{"formula": "Cr₂CoSe₃S", "sg": "Cm, monoclinic", "xc": "r²SCAN", "cell volume per atom [A^3/atom]": 18.4}
{"formula": "Ga₂ZnSr", "sg": "Pnma, orthorhombic", "xc": "r²SCAN", "cell volume per atom [A^3/atom]": 22.3}
{"formula": "Pt₂PdLaSi₂", "sg": "P3̄m1, trigonal", "xc": "r²SCAN", "cell volume per atom [A^3/atom]": 18.1}
{"formula": "LaYZn2Ge2", "sg": "P63/mmc", "xc": "r²SCAN", "cell volume per atom [A^3/atom]": 21.7}